First-principles data

According to r²SCAN+rVV10, P213 CoSi(100) on P4/nmm LaSF(001) has a minimum atom–atom distance between film and substrate of 2.28 angstrom and an interface dipole Δ of -0.0207 eV.
According to r²SCAN+rVV10, monolayer WTeSe stacked on monolayer InSe has an interface binding energy of 14.4 meV Å⁻², an interfacial distance of 3.53 angstrom and an interface dipole Δ of -0.0386 eV.
At the r²SCAN+rVV10 level, a P6_3/mmc GaS (0001)/Pn-3m Cu2O (111) stack shows an ideal work of separation of 0.497 J m-2, a minimum atom–atom distance between film and substrate of 2.29 angstrom and an interface dipole Δ of -0.708 eV.
At the r²SCAN+rVV10 with HSE06 band edges level, I-4 Ni3P(110) on Fm-3m RbBr(100) (remark: this method failed a lab check: a barrier's change between two metals on one substrate) shows a barrier height Φ_Bn of 2.14 eV and a barrier height Φ_Bp of 3.22 eV.
According to r²SCAN+rVV10, a P6_3/mmc WSe2 (0001)/Pm-3m CsBr (110) stack has an ideal work of separation of 0.256 J m-2, a minimum atom–atom distance between film and substrate of 3.64 angstrom and an interface dipole Δ of 0.205 eV.
At the HSE06 with spin-orbit coupling where it matters, averaged at 300 K, over all directions level, orthorhombic ZnSiN2 shows a HSE06 mean hole effective mass m_h* of 1.30 m₀.
At the r²SCAN+rVV10 level, a P6_3/mmc AuSn (10-10)/Ibam SiSe2 (110) stack shows a minimum atom–atom distance between film and substrate of 3.54 angstrom and an interface dipole Δ of 0.311 eV.
At the r²SCAN+rVV10 level, a Fm-3m TiN (100)/P2/c GdTaO4 (010) stack (remark: this method failed a lab check: work of separation) shows an ideal work of separation of 0.747 J m-2.
According to r2SCAN, tetragonal TlInTe2 in I4/mcm has a magnetic moment of 0.0 μB/atom.
At the r²SCAN+rVV10 level, monolayer HfSe2 on Nb(110) shows an unrelaxed separation energy per unit area of 1.76 J m-2, a vertical separation d_z at the interface of 2.22 angstrom, a WF of the contact of 4.70 eV and a vacuum level change (sheet-covered minus bare surface) of 0.0675 eV.
At the r²SCAN+rVV10 level, P-3m1 HfS2(0001) on P-3m1 Ge2As2Te5(0001) shows an ideal work of separation of 0.272 J m-2, a minimum atom–atom distance between film and substrate of 3.57 angstrom and an interface dipole Δ of 0.711 eV.
At the r²SCAN+rVV10 with HSE06 band edges level, Pm-3m TbMg (100)/I4_1/amd BaCu2O2 (001) (remark: this method failed a lab check: a barrier's change between two metals on one substrate; 4f levels left out) shows a barrier height Φ_Bn of 0.244 eV and a barrier height Φ_Bp of 2.34 eV.